## adsorbed nitrogen atom on an iridium (111) surface already bearing 3.1 acetylacetonate groups per square nanometer, 1.61 nm² cell, acac: acetylacetonate
rev-vdW-DF2 results
remark: this method missed its lab check on clean surfaces; the layer rearranges into a lower form than its reference; the search may have missed a lower arrangement of the layer; the clean surface's cell may differ in width
ΔΔE_ads vs. clean surface (positive = weaker binding): 0.28 eV

## Al-precovered Ru(0001) (13.8 Al per nm²) with adsorbed RuCl4, 1.02 nm² cell
optB88-vdW//rev-vdW-DF2 results
remark: the same calculation in rev-vdW-DF2 missed its lab check on clean surfaces; it may split as it lands
ΔΔE_ads vs. clean surface (positive = weaker binding): 0.13 eV

## CH3 on C6H6/Mo(321) at a precoverage of 1.2 C6H6/nm², 1.67 nm² cell
rev-vdW-DF2 results
remark: this method missed its lab check on clean surfaces; the clean surface's cell may differ in width
ΔΔE_ads vs. clean surface (positive = weaker binding): 0.04 eV

## adsorbed oxygen atom on a rhodium (211) surface already bearing 1.7 acetylacetonate groups per square nanometer, 1.78 nm² cell, acac: acetylacetonate
optB88-vdW//rev-vdW-DF2 results
remark: the same calculation in rev-vdW-DF2 missed its lab check on clean surfaces; the clean surface's cell may differ in width
ΔΔE_ads vs. clean surface (positive = weaker binding): -0.03 eV

## SiHI2 on Co/Si-terminated CoSi(100) with preadsorbed Cp (1.9 nm⁻²), 1.56 nm² cell
optB88-vdW//rev-vdW-DF2 results
remark: the same calculation in rev-vdW-DF2 missed its lab check on clean surfaces; the clean surface's cell may differ in width
ΔΔE_ads vs. clean surface (positive = weaker binding): 0.17 eV

## SiHI2/Si-terminated Mo3Si(110) with an F precoverage of 14.8 nm⁻², 1.35 nm² cell
r²SCAN+rVV10//rev-vdW-DF2 results
remark: the same calculation in rev-vdW-DF2 missed its lab check on clean surfaces; the surface itself rearranges; the layer rearranges into a higher form than its reference, and a lower one may exist; an adsorbed state may be short-lived; the layer has a lower arrangement that the search missed; may include a further rebuilding of the surface
ΔΔE_ads vs. clean surface (positive = weaker binding): 1.61 eV